Calculated properties

electron-induced heterolytic cleavage MnH(CO)3 → Mn(CO)3⁺ + H⁻ in the gas phase | r2SCAN-D4//ωB97X-D3(BJ) (remark: not checked against measurements; a ground state's spin is unsure) | minimum energy thermochemically required for the reaction at 0 K: 9.08 eV
water-solvated CH3N5, singlet, protonated at ring N; ligand, in any protonation state: 5-aminotetrazolate | B3LYP-D4/C-PCM with no outer waters | highest harmonic frequency: 3672 cm^-1
F atom transfer from adsorbed TaF5 to the Al-terminated Al3Ta(110) surface, leaving TaF4* | harmonic transition-state theory on optB88-vdW//rev-vdW-DF2 (remark: the same calculation in rev-vdW-DF2 missed its lab check on barriers) | 200 °C forward rate constant, log10(k/s⁻¹): 11.7 | 300 °C forward rate constant, log10(k/s⁻¹): 11.9 | 400 °C forward rate constant, log10(k/s⁻¹): 12.1 | log10 kb (s⁻¹ per site, unit coverages) at 300 °C: 10.0 | common logarithm of the reaction probability per molecule striking the surface from the gas at 300 °C: 0.0
a-InGaZnO4 at a low density of 4.75 g/cm³, metal with a share of the trapped electrons at interstitial H (charge -1; with two electrons trapped on metals) | LAK ΔSCF on r2SCAN geometries (remark: not checked against measurements; a learned potential made the glass; without the cell's charged background, about 0.2 eV higher per unit of positive charge; some sites may ionize in a larger cell; some sites include a lasting rearrangement of the glass; most sites are probably less stable than at charge +1) | mean In 3d core-level binding-energy shift over 32 In sites (relative to the In mean in the defect-free film): -0.55 eV | ΔEB(In 3d) relative to the In average in the defect-free film (minimum of 32 In sites): -1.47 eV | In 3d BE shift vs. the defect-free film's In mean (highest of 32 sites occupied by In): 0.08 eV | average In 3d binding energy shift of the 6 In atoms coordinated by 2 O, with respect to the In average in the defect-free film: -0.45 eV | average In 3d binding energy shift of the 17 In atoms coordinated by 3 O, with respect to the In average in the defect-free film: -0.53 eV | average In 3d binding energy shift of the 6 In atoms coordinated by 4 O, with respect to the In average in the defect-free film: -0.65 eV
bare, unpassivated (110) NiAl, O atom (in OH; bonded to H, and to Al and Ni of the surface; donating an H bond to O) of reacted acetic acid (split into C2H3O (on Al and Ni) and OH (on Al and Ni)), adsorbate coverage of 1.08 per nm² | PBEsol ΔSCF on r2SCAN+rVV10 geometries (remark: not checked against measurements; other products may be lower) | XPS chemical shift of O 1s vs. O bonded to H and C in the free AcOH molecule, corrected by adding the adsorbate-free surface's work function: -3.94 eV
the gas-phase dissociative ionization e⁻ + Rh(PF3)2 → Rh(PF3) + PF3⁺ + 2 e⁻ | ωB97M-V//ωB97X-D3(BJ) (remark: not checked against measurements) | minimum energy thermochemically required for the reaction at 0 K: 12.69 eV
reaction [Hg(H2O)6]²⁺ + SO4²⁻ ⇌ [Hg(SO4)(H2O)5] + H2O in aqueous solution, ligand, in any protonation state: sulfate | PBE0-D3(BJ)/SMD//B3LYP-D4 with no outer waters (remark: the same calculation in ωB97M-V/SMD missed its lab check; the method's mean absolute error on like measurements is 8.8 log units) | log10 K_assoc at T = 25 °C: 11.4
transition state in the aqueous cleavage of the Si-N bond of Si(CH3)3-NHSiH3 (a cluster model of SiCN) by water, 3 further explicit waters, in pure water, direct path with no adduct; at this point: Si-O forms, Si-N breaks and H transfer | ωB97M-V/SMD//B3LYP-D4 | Si-N Wiberg bond order (bond to the leaving group): 0.50 | q_IAO(central Si): 1.46 e | IAO atomic charge on the departing N atom: -0.93 e | Si-O Wiberg bond order (forming bond): 0.15
clean C54 TiSi2(001) surface, F atom (bonded to W; F-W 1.90 Å) of intact adsorbed WF6, adsorbate coverage of 0.64 per nm² | r2SCAN+rVV10 (remark: the thin slab distorts; the surface is metastable, as it has a lower form; at best metastable, as a reacted form is lower) | height above the topmost non-hydrogen atom of the adsorbate-free surface: 3.8 Å
4-layer stack of H-MoTe2 in AbA BaB AcA CaC stacking, anion positions in capital letters, lowest atomic plane first | optB86b-vdW (remark: not checked against measurements) | interlayer distance between the facing atomic planes of layers 1 and 2 from the bottom: 3.408 Å | interlayer distance between the facing atomic planes of layers 2 and 3 from the bottom: 3.453 Å | interlayer distance between the facing atomic planes of layers 3 and 4 from the bottom: 3.405 Å
a-Si3N4 with 4.3 NH2/nm² and 4.3 NH/nm², Mg atom (bonded to 6 C, and to 2 N of the surface) of intact adsorbed MgCp2, adsorbate coverage of 0.86 per nm² | HSE06 ΔSCF on r2SCAN+rVV10 geometries (remark: its lab check passed, but had no case like this; one small patch, and a learned potential made the glass; the surface is metastable, as it has a lower form; partly dissociated, with a bond stretched by over 18%; its calibration, in a metal, may not carry over) | Mg 2p3/2 core-level binding energy (CLBE, from the surface's pre-adsorption vacuum level, aligned to one measured peak): 54.27 eV
surface reaction CH3NH2_ads → CH2NH2_ads + H_ads on single-crystal Rh(111) | optB88-vdW//rev-vdW-DF2 (remark: the same calculation in rev-vdW-DF2 missed its lab check) | activation energy (Ea) relative to the adsorbed reactant state: 0.86 eV | TS energy vs. gas-phase reactant: -0.49 eV
AlEt3 adsorbed on fluorinated monoclinic ZrO2(-111), with 18.0 F per nm², non-dissociative adsorption, θ = 0.75 nm⁻² | r2SCAN+rVV10 (remark: partly dissociated, with a bond stretched by over 18%; the surface is metastable, as it has a lower form; a bond of the surface opens) | E_def,surf: 1.96 eV | energy cost of distorting the adsorbate from its free geometry to its adsorbed geometry: 2.92 eV | interaction energy between the deformed adsorbate and the deformed surface: -6.16 eV | nonlocal dispersion component of E_ads: -0.65 eV
α-cristobalite SiO2(101) with 4.9 single silanols per nm², C atom (in C3H7ClSi; bonded to 2 H, C and Si) of the adsorbed product of the step O-Si(nPr)Cl2* + H → O-Si(nPr)Cl* + HCl (earlier: Si(nPr)Cl3 binds at O-H and loses Cl as HCl), coverage 0.61 per nm² | PBEsol ΔSCF on r2SCAN+rVV10 geometries (remark: not checked against measurements; the product may have lower forms) | core-level C 1s binding-energy shift (relative to C bonded to 2 H, C and Si in gaseous Si(nPr)Cl3): -0.67 eV
brookite TiO2(010) (Pbca, free-standing slab, 4 cation layers), indices based on a 9.2 × 5.4 × 5.1 Å unit cell, bare surfaces | r2SCAN+rVV10 (remark: not checked against measurements) | cation layer 1–2 spacing (surface layer = 1, avg. of both sides): 2.691 Å | cation layer 2–3 spacing (surface layer = 1, avg. of both sides): 2.724 Å
molybdenum phosphide (MoP) in P-6m2, #187, freestanding [0001]-oriented nanowire, 1.56 nm in diameter,, longitudinal transport at 300 K, one 42-atom Mo21P21 unit per period | RPBE on rescaled r2SCAN geometries (remark: not checked against measurements; functionals differ widely on its moments; its moments gain little, and may vanish with more k-points; the k-mesh may miscount a channel) | ballistic Landauer conductance: 13.0 G₀ | ballistic conductance per unit area: 0.524 ×10¹⁵ S/m² | ballistic conductance per area normalized to the bulk value: 0.712 | fraction of bulk conductivity at the same constant scattering time: 0.290 | ratio of majority-spin to total ballistic conductance: 42 %
Li2AuIn in F-43m, #216 | PBEsol + Boltzmann transport with electron-phonon scattering (remark: the same calculation in r2SCAN missed its lab check on Hall coefficients for a constant mean free path) | low-field ordinary Hall constant at 295 K (positive if hole-like): 1.38 ×10⁻¹⁰ m³/C | lattice-scattering-limited Hall mobility at 295 K: 16 cm2/V·s
fluorine-doped silicate glass (SiOF) with 7 at% F (Si36F8O68 supercell), reaction Si-O + HF → Si-F + H-O of one molecule with one Si-O bond, at one 1.62 Å bond picked for a low transition state, with the attacked Si bonded to 1 F and 3 O, and the leaving O to 2 Si at an angle of 122° to the bond, with the molecule beside it, before it reacts | r2SCAN+rVV10 (remark: the glass is a bond-switching model) | d(Si–O) between the attacked and leaving atoms: 1.61 Å | distance from the molecule-derived F to the attacked Si site: 4.25 Å | separation between the incoming molecule's F and the transferred H: 0.95 Å | separation between the departing oxygen and the hydrogen being transferred: 3.23 Å
gaseous InMe(NHtBu)⁺, cation of: (tert-butylamido)(methyl)indium | ωB97M-V//ωB97X-D3(BJ) | 2S+1 (ground state): 1
AlH2Cl adsorbed on the Mo (110) facet | rev-vdW-DF2 (remark: this method missed its lab check; some starts fell apart, so it may be short-lived) | adsorbate binding energy (negative = attractive): -3.09 eV | ΔEf (vs. Al(s), HCl(g), H2(g)): -3.27 eV
near-interface Si dangling-bond defect backed by one N and two C at nitrided SiO2 on 4H-SiC(11-20), 0.6 Å into the 4H-SiC from interface 1, total charge 0, reaction: Si• + HF → Si-F + H | r2SCAN + transition-state theory with a kT/h prefactor (remark: one path at one site in one model; not checked against measurements) | log10 kf (kf in s⁻¹, ZPE-corrected) at 125 °C: 6.0 | log10 kf (kf in s⁻¹, ZPE-corrected) at 400 °C: 9.0
pristine (100) surface of TiN, reaction Ru(EtCp)(dmpd) → Ru(dmpd)* + EtCp* (Ru(EtCp)(dmpd) = (2,4-dimethylpentadienyl)(ethylcyclopentadienyl)ruthenium) at a full inhibitor layer of trimethoxy(propyl)silane (bound by Si(nPr)(OMe)3 → SiC5H13O2* + CH3O*; 1.7 per nm²), 10 Pa gas pressure, 1.78 nm² cell | transition-state theory on rev-vdW-DF2//r2SCAN+rVV10 (remark: not checked against measurements; from a constrained structure, not a true saddle; its electronic state is in doubt; with estimated vibrations) | Arrhenius activation energy referenced to the adsorbed state at 250 °C: 3.39 eV | log10(k/s⁻¹) from the adsorbed state at 250 °C: -18.8 | log10 of the site-normalised forward rate (s⁻¹) at 250 °C, reverse step neglected: -29.3
Ge(100)-(2×1), with one OH and one H on each dimer, and every OH on the same side of the row, surface O atom (bonded to Ge, and to Si of the adsorbate; level with the adsorbate-free surface's top heavy atom) beside the adsorbed product of the step O-H* + SiH3(NiPr2) → O-SiH3* + HNiPr2, coverage 0.78 per nm² | r2SCAN on r2SCAN+rVV10 geometries (remark: the product may have lower forms) | Q_Bader of O (ground state): -1.45 e | Bader charge on O in the core-hole state, including the charge of the hole: -0.86 e
ZrCl4 adsorbed on Si0.5Ge0.5(100), with OH on each dimer's Si and H on its Ge, on alternate sides of the row, coverage 0.82 per nm², intact | ωB97M-V//r2SCAN+rVV10 (remark: not checked against measurements; one random arrangement of the alloy) | electronic adsorption energy ΔE_ads, exothermic negative: -1.35 eV
bare RuAl(110), Co atom (bonded to 7 C, and to 2 Al of the surface) of intact adsorbed CoCp(CO)2, coverage 1.00 per nm² | RPBE ΔSCF on r2SCAN+rVV10 geometries (remark: not checked against measurements; less sure for a transition metal in a compound) | core-level Co 2p3/2 binding-energy shift (relative to Co bonded to 7 C in gaseous CoCp(CO)2, after adding the adsorbate-free surface's work function): -2.71 eV
gaseous W(CO)2, name: dicarbonyltungsten | binary-encounter-Bethe (BEB) theory on Hartree-Fock orbitals with an ωB97M-V threshold (remark: not checked against measurements; Hartree-Fock's electronic state may differ from DFT's) | maximum total ionisation cross section by electron impact: 11.6 Å² | electron energy at the ionization cross section maximum: 76 eV
isolated system of one neutral nickel atom and one neutral rubidium atom, ΔE = E_pair − ΣE_atom, lowest electronic state identified | scalar-relativistic Hartree-Fock (remark: not checked against measurements) | interatomic potential at 0.25 Å: 10548.0 eV | interatomic potential at 0.3 Å: 6940.8 eV | interatomic potential at 0.35 Å: 4591.5 eV | interatomic potential at 0.4 Å: 3176.6 eV | interatomic potential at 0.45 Å: 2288.8 eV | interatomic potential at 0.5 Å: 1671.7 eV
gaseous Rh(NH2)(chd), name: amido(1,3-cyclohexadiene)rhodium | binary-encounter-Bethe (BEB) theory on Hartree-Fock orbitals with an ωB97M-V threshold (remark: not checked against measurements; Hartree-Fock's electronic state may differ from DFT's) | total electron-impact ionization cross section at 50 eV: 20.8 Å² | total electron-impact ionization cross section at 70 eV: 22.1 Å² | total electron-impact ionization cross section at 100 eV: 21.7 Å² | total electron-impact ionization cross section at 200 eV: 17.5 Å² | total electron-impact ionization cross section at 500 eV: 10.4 Å² | total electron-impact ionization cross section at 1000 eV: 6.34 Å²
a-Al2O3 on a-InGaZnO4, Al atom (bonded to 4 O at 1.74 to 1.81 Å; 3.0 Å from the defect's centre; 1.3 Å into the amorphous Al2O3 from the interface) at an O vacancy (charge +2; 2.0 Å into the amorphous Al2O3 from the interface) in a stack | PBEsol ΔSCF on HSE06 geometries (remark: atoms' shifts narrowly missed their lab check; one small model of the interface; includes a wider rearrangement of the stack; the frozen core made Al's shifts 12% off in test molecules; not converged with the cell's size) | Al 2p binding energy shift relative to the average inside the defect-free amorphous Al2O3: 0.51 eV | ΔE_init(Al 2p) relative to the mean binding energy inside defect-free a-Al2O3: 0.56 eV
O₂Si-back-bonded Si dangling bond near the SiO2/Si(110) interface, 1.4 Å into the amorphous SiO2 from interface 1, total charge 0, reaction: Si-H + HF → Si-F + H2 | r2SCAN+rVV10 + transition-state theory with a kT/h prefactor (remark: one path at one site in one model; the products have a lower arrangement; not checked against measurements) | log10 k_−1 (k_−1 in s⁻¹, reverse step, ZPE-corrected) at 125 °C: -12.8 | log10 k_−1 (k_−1 in s⁻¹, reverse step, ZPE-corrected) at 400 °C: -2.1
one Hf atom on free-standing 1L 1H-MoS2 with a 21.8°-misoriented 5-7 tilt boundary with S-S bonds | r2SCAN+rVV10 (remark: this method missed its lab check) | E_bind at the most favourable binding site, free-atom reference, positive when bound: 8.54 eV | relative energy of the deepest site (zero: Hf atom in its bulk): -1.86 eV | energy at the most stable site relative to an adatom on the pristine sheet: -5.74 eV
gas-phase reaction Pb(OEt)2 → Pb(OEt) + OEt | a collision-limit estimate on ωB97M(2)//PBE0-D3(BJ) (remark: not checked against measurements) | upper-bound log10 k(p→∞) at 200 °C, with k in s⁻¹: -11.0 | upper-bound log10 k(p→∞) at 300 °C, with k in s⁻¹: -5.6 | upper-bound log10 k(p→∞) at 400 °C, with k in s⁻¹: -1.8